Computed values

clean Mo(110) vs. amorphous SiO2 with 4.1 OH/nm², initial uptake of tricarbonyl(cycloheptatriene)molybdenum after the inhibitor ethanol (100 Pa; a layer with a one-molecule gap in each cell wherever it stays), precursor partial pressure 10 Pa by transition-state theory on rev-vdW-DF2//r²SCAN+rVV10 (no better than guessing on published processes) (remark: this method missed its lab check on sticking probabilities; first steps on ideal surfaces, not a film's selectivity; one patch of a glass that a learned potential made; the limits are for a further step that takes 1 s or no time; the slab has a lower form; this approach missed its lab check on selectivity; uptake on Mo(110) is rough; uptake on SiO2 may be too low) => lower limit of log10 of the uptake rate on Mo(110) over that on SiO2 (150 °C) -12.1, lower limit of log10 of the uptake rate on Mo(110) over that on SiO2 (250 °C) -10.3, lower limit of log10 of the uptake rate on Mo(110) over that on SiO2 (350 °C) -9.0, upper limit of log10 of the uptake rate on Mo(110) over that on SiO2 (150 °C) -10.3, upper limit of log10 of the uptake rate on Mo(110) over that on SiO2 (250 °C) -6.4, upper limit of log10 of the uptake rate on Mo(110) over that on SiO2 (350 °C) -3.7